Crystal  System  Theory  Remark  Result
elementary step H2O(ad) → OH(ad) + H(ad) on acac-modified Ru(10-15) (ligand density 1.8 nm⁻²)  1.69 nm² cell, acac: acetylacetonate  RPBE//rev-vdW-DF2  any barrier to entering the layer is left out  saddle-point energy with respect to the gaseous reactant 0.48 eV
gaseous GaF(OH)  name: fluoro(hydroxo)gallium  binary-encounter-Bethe (BEB) theory on G0W0 levels//ωB97X-D3(BJ)  this method missed its lab check  peak electron-impact total ionization cross section (TICS) 6.31 Å²
monoclinic HfO2  F_O-Nb_Hf pair, charge +1, spin 1/2, on the O site with 3 Hf at a mean 2.08 Å, about C1 symmetry, nucleus: Nb with 6 O at 1.99 to 2.21 Å and 1 F at 2.22 Å, part of the defect and with the most spin  DD-PBE0 on HSE06 geometries  transition-metal guests' couplings missed their lab check; the orbital term is left out, and may be large  anisotropic hyperfine constant b of ⁹³Nb (A∥ = a + 2b) -109 MHz
AlN  Ti_Al-H_i pair, charge +1, spin 1/2, about Cs symmetry, nucleus: Al with 4 N at 1.87 to 1.89 Å, 3.16 Å from the atom with the most spin, mean of 2 alike  HSE06  this charge is never the stable one; the isotropic part lacks core polarization  isotropic hyperfine parameter a for ²⁷Al 11.9 MHz; ²⁷Al anisotropic hyperfine constant b (A∥ = a + 2b) 1.03 MHz